DFT results

We ran SCC-DFTB (tight binding) on hcp Ag and found that its D(E) averaged from about 0.2 eV below to about 0.2 eV above E_F is 0.351 states/eV per atom and its Fermi velocity averaged over the Fermi surface is 11.26 10⁵ m/s.
When a two-dimensional structure of TaWSe4 in Cm (N = 2 layers) is calculated with r2SCAN+rVV10, the D(E) averaged from about 0.2 eV below to about 0.2 eV above E_F is 0.510 states/eV per atom.
When the (0 1 0) Ni2GeSi surface in Pmn2_1 (thickness t = 16.0 Å) is calculated with DFT (LDA), the D(E) averaged from about 0.2 eV below to about 0.2 eV above E_F is 0.460 states/eV per atom.
We ran DFT (r2SCAN) on a two-dimensional structure of 1T'-MoTe2 (1 monolayer) and found that its D(E) averaged from about 0.2 eV below to about 0.2 eV above E_F is 0.226 states/eV per atom.
When the (0 0 1) CaBi2 surface in Cmcm (thickness t = 9.1 Å) is calculated with DFT (PBEsol) (remark: doubtful), the D(E) averaged from about 0.2 eV below to about 0.2 eV above E_F is 0.468 states/eV per atom.
We ran DFT (PBE) on Sc2Nb2AuAg in Cm and found that its D(E) averaged from about 0.2 eV below to about 0.2 eV above E_F is 0.784 states/eV per atom, its modulus of rigidity (Hill average) is 39.28 GPa and its Young's modulus (Voigt–Reuss–Hill average) is 105.3 GPa.
When a two-dimensional structure of TaSnTe4 in P2/m (N = 2 layers) is calculated with DFT (LDA), the D(E) averaged from about 0.2 eV below to about 0.2 eV above E_F is 0.378 states/eV per atom.
When Ni2AlAs in Pmc2_1 is calculated with DFT (PBEsol), the D(E) averaged from about 0.2 eV below to about 0.2 eV above E_F is 0.347 states/eV per atom, the modulus of rigidity (Hill average) is 65.44 GPa and the Young's modulus (Voigt–Reuss–Hill average) is 170.9 GPa.
When the (1 0 0) TiPtSi2 surface in Pmn2_1 (thickness t = 8.0 Å) is calculated with DFT (LDA), the D(E) averaged from about 0.2 eV below to about 0.2 eV above E_F is 0.483 states/eV per atom.
We ran DFT (PBEsol) on the (010) surface of TiCoSi4 in Amm2 (5.2 Å film) and found that its D(E) averaged from about 0.2 eV below to about 0.2 eV above E_F is 0.500 states/eV per atom.
We ran DFT (PBE) on the (100) surface of CoNi2Si6 in Immm (7.6 Å film) (remark: doubtful) and found that its D(E) averaged from about 0.2 eV below to about 0.2 eV above E_F is 0.255 states/eV per atom.
When HfTiSe4 in C2/m is calculated with PBE+D3(BJ), the D(E) averaged from about 0.2 eV below to about 0.2 eV above E_F is 0.206 states/eV per atom.
When the (010) surface of Hf2V2CN3 in C2/m (7.7 Å film) is calculated with DFT (LDA), the D(E) averaged from about 0.2 eV below to about 0.2 eV above E_F is 0.648 states/eV per atom.
When the (001) surface of FeTi2S4 in C2/m (10.0 Å film) is calculated with DFT (LDA) (remark: doubtful), the D(E) averaged from about 0.2 eV below to about 0.2 eV above E_F is 0.524 states/eV per atom.
When the (0 1 0) CoNiB surface in Ima2 (thickness t = 5.0 Å) is calculated with DFT (PBE), the D(E) averaged from about 0.2 eV below to about 0.2 eV above E_F is 1.073 states/eV per atom, the spin polarization near the Fermi level is -38.00 % and the largest single-site spin moment (m_max) is 1.284 Bohr magnetons.
We ran DFT (PBEsol) on B2 NiAl and found that its D(E) averaged from about 0.2 eV below to about 0.2 eV above E_F is 0.426 states/eV per atom.